Computed values

- N2 adsorbed on the clean Mo(110) surface, molecular adsorption, coverage 0.89 nm⁻²: vdW-DF2 (remark: the same calculation in r2SCAN+rVV10 missed its lab check) adsorption energy (negative if bound) -0.70 eV
- NCCHO/Cu(111): r2SCAN+rVV10//rev-vdW-DF2 (remark: the same calculation in rev-vdW-DF2 missed its lab check) adsorption energy (negative if bound) -1.13 eV, formation energy (against NH3(g), CH4(g), H2O(g) and H2(g)) 5.40 eV